{"compound": "Al3Ge2In3Sc3Sn", "space_group": "P-1, #2", "method": "DFT (r2SCAN)", "Ge–neighbour distance averaged over the 12 closest atoms [Å]": 3.043}